Simulation summary

r2SCAN+rVV10 run on Ti3NiZn2 (P-3m1) finished: net magnetic moment μ = 0.39 μB per atom
HSE06 run on AcAlO3 (Pm-3m) finished: net magnetic moment μ = 0.00 μB per atom
HSE06+D3 run on Cd2ZnSe3 (Imm2) finished: net magnetic moment μ = 0.00 μB per atom
r2SCAN run on CdZn2Te3 (Imm2) finished: net magnetic moment μ = 0.00 μB per atom